Simulation summary

| formula | case | method | remark | result |
|---|---|---|---|---|
| initially bare Al(111), then modified (added O: 10.9 per nm²) | recoil ejection of Al from the surface, kick along the outward normal to the Al atom, which has 9 Al-Al and 3 Al-O bonds to the surface and lies 0.68 Å below the highest atom, 0.83 nm² cell at 0 K | DFT (r2SCAN) | - | mean length of its Al-Al bonds to the surface (before the kick) 2.89 Å; mean length of its Al-O bonds to the surface (before the kick) 1.78 Å; Bader charge of the kicked Al (before the kick) 2.01 e; mean Bader charge of the Al bonded to it (before the kick) 0.95 e; mean Bader charge of the O bonded to it (before the kick) -1.71 e |
| near-interfacial interstitial C in a stack of nitrided SiO2 on the polar faces of 4H-SiC | 0.4 Å into the 4H-SiC from interface 1, the Si face, (0001), of 4H-SiC against nitrided SiO2, bonded to 4 Si at charge +2, bonded to 4 Si at charge -2, Fermi level at the VBM of 4H-SiC, against graphite | hybrid DFT (HSE06) | one site in one model; the defect moves or rebonds away from this site; a charge may be bound only by the small cell; its depth differs with its charge; not checked against measurements | formation energy (charge +2) 3.05 eV |